| Compound | Symmetry | Theory | Result |
|---|---|---|---|
| magnesium zirconium platinum antimonide MgZrPt2Sb2 | #122 | r2SCAN shifted to the HSE06 gap | calculated absorption threshold measured from the band-gap energy 0.16 eV; absorption threshold for vertical transitions at α = 10 μm⁻¹ 1.34 eV; direct absorption coefficient at 589 nm 26 per μm; ideal solar conversion efficiency of a 0.5 micron thick PV cell without phonon-assisted absorption 16.4 % |
| radium lead selenide Ra2PbSe3 | #71 | r2SCAN+rVV10 | electron band mass 0.27 m_0 |
| Li2CdSiO4 | #31 | DFT-HSE06 | calculated smallest direct gap 4.90 eV; calculated band gap including spin-orbit coupling 4.58 eV |
| lanthanum iron rhodium silicide LaFeRhSi2 | #119 | DFT-r2SCAN | ωp 2.49 eV; root-mean-square Fermi velocity 2.66 ×10⁵ m/s; interconnect figure of merit ρλ 23.2 ×10⁻¹⁶ Ω m²; minimum plasma frequency 2.24 eV; maximum plasma frequency 2.91 eV; ρλ along the most favorable axis 18.3 ×10⁻¹⁶ Ω m² |